Computed values

formula & symmetry & functional & volume [Å³/atom] \\
\hline
MgCd₂SeTe₂ & Imm2 & PET-OMAD-S+D3(BJ) (machine-learned potential) & 30.4 \\
BaZnCu₂P₂ & P-3m1 & HSE06 & 18.2 \\